{"formula": "cluster of 6 cobalt atoms on hydroxylated monoclinic HfO2(-111) with terminal and bridging OH densities of 2.3 and 2.3 per nm²", "xc": "r²SCAN+rVV10", "remark": "this method missed its lab check; reactions weren't searched for, so a lower one may exist", "energy of the configuration with broken surface bonds relative to the lowest-energy intact one [eV]": -0.76}
{"formula": "Zn diffusion along the coincidence interface of Cu(001) with TiN(001)", "case": "matched at 13:9 surface cells, rotated by 33.7°, TiN strained by 1.5% and 1.5%", "xc": "DFT-PBEsol", "remark": "the same calculation in r2SCAN missed its lab check; an idealized interface", "energy of substitutional Zn relative to the lowest-energy Zn configuration there [eV]": 0.00, "energy of the Zn–vacancy pair on the Cu lattice sites above the Zn ground-state configuration there [eV]": 0.24, "energy difference between the Zn interstitial or interstitialcy and the most stable state of Zn there [eV]": 0.43}
{"formula": "ZrC", "sg": "Fm-3m, #225", "case": "Si diffusing by the vacancy mechanism, substitutional on the Zr site, paired with V_Zr", "xc": "DFT-r2SCAN", "silicon Bader net charge in the minimum-energy state [e]": 2.72, "magnetic moment of Si in the lowest-energy state [μB]": 0.02, "relaxation volume in the lowest-energy state [Å^3]": 3.0, "shortest Si-C distance in the lowest-energy state [angstrom]": 1.84}
{"formula": "amorphous multicomponent oxide with In, Ga and Zn cations in a mole ratio of 3:1:1", "case": "O atom (bonded to 2 In and 1 Ga at 1.93 to 2.19 Å), quenched sample no. 7, free of defects", "xc": "LAK on r²SCAN geometries", "remark": "such values missed their lab check; a learned potential made the glass", "¹⁷O C_Q [MHz]": 4.10}
{"formula": "bare θ-TaN(0001), ending in Ta", "case": "O atom (in C2H3O; bonded to C, and to 3 Ta of the surface) of reacted acetic acid (split into C2H3O (on Ta), O (on Ta) and H (on Ta)), coverage 1.12 per nm²", "xc": "RPBE ΔSCF on r²SCAN+rVV10 geometries", "remark": "its lab check passed, but had no case like this; the surface is metastable, as it has a lower form; other products may be lower", "EB(O 1s) (EF = 0, calibrated to one experimental line) [eV]": 532.29}
{"formula": "GaN", "case": "point defect Ta_Ga, charge +1, spin 1/2, about Cs symmetry, nucleus: Ta with 4 N at 1.98 to 2.05 Å, part of the defect and with the most spin", "xc": "DFT-HSE06", "remark": "transition-metal guests' couplings missed their lab check; much of the isotropic part may be the PAW potential's error; the PAW potential made test molecules' isotropic parts too large; the orbital term is left out, and may be large; the isotropic part lacks core polarization; in a test radical the isotropic part was over 25% off the all-electron value", "isotropic hyperfine coupling constant of ¹⁸¹Ta [MHz]": -312}
{"formula": "H_i in the interfacial region of SiO2 on Ge(001)", "case": "z = 1.0 Å into a-SiO2 (z = 0 at interface 2), nearest bonded atoms 1 O at q = +1 and 1 Ge at q = -1", "xc": "DFT-HSE06", "remark": "one site in one model; its rebonding leaves an atom further out short of a bond; its depth differs with its charge; this method missed its lab check", "thermodynamic transition level ε(+1/-1) relative to the Ge valence band maximum [eV]": 0.58, "EC − Et (+1/-1, Ge) [eV]": 0.08, "thermodynamic transition level ε(+1/-1) relative to the valence band maximum of amorphous SiO2 [eV]": 4.32, "Ec − E(+1/-1), amorphous SiO2 [eV]": 3.16}
{"formula": "alpha-Al2O3", "sg": "R-3c", "case": "Ga on Al's site next to Ga on Al's site, charge +1, spin 1/2, about C1 symmetry, nucleus: Al with 6 O at 1.85 to 1.97 Å, 3.31 Å from the atom with the most spin", "xc": "r²SCAN on HSE06 geometries", "remark": "the sign means little, as η is near 1", "aluminum-27 nuclear quadrupole coupling eQV_zz/h [MHz]": 1.83}
{"formula": "reaction ZrCpCl3* + Al(CH3)3* → Al(CH3)3Cl* + ZrCpCl2* on Al-terminated D023-ZrAl3(110)", "xc": "rev-vdW-DF2", "remark": "this method missed its lab check; only an estimate, as no saddle converged", "reaction barrier referenced to the separately adsorbed reactants [eV]": 0.63}
{"formula": "bare β-Si3N4(0001)", "case": "C atom (in C11H22HfN3; bonded to 3 H and N; one of 6 alike) of reacted HfCp(NMe2)3 (split into C11H22HfN3 (on N and Si) and H (on N)), coverage 0.67 per nm²", "xc": "HSE06 ΔSCF on r²SCAN+rVV10 geometries", "remark": "not checked against measurements; the surface is metastable, as it has a lower form; other products may be lower", "C 1s core-level shift relative to C bonded to 3 H and one N in gas-phase CpHf(NMe2)3 [eV]": 0.22}
{"formula": "one helium atom introduced into the amorphous TaN structure", "case": "not ZPE-corrected, mean across cells", "xc": "PBEsol on rescaled r²SCAN geometries", "remark": "not checked against measurements; a learned potential made the glass", "solution energy at the most stable site per atom, relative to He gas [eV]": 0.69}
{"formula": "AlAs", "sg": "F-43m, #216", "case": "sheared along [11-2] on the (111) plane with hydrostatic pressure held at 8 GPa, remaining stresses relaxed, stress and strain referenced to the hydrostatically compressed crystal", "xc": "HSE06 on r²SCAN geometries", "remark": "not checked against measurements", "theoretical strength in shear τth (estimated at the strain of the r²SCAN stress peak) [GPa]": 4.71}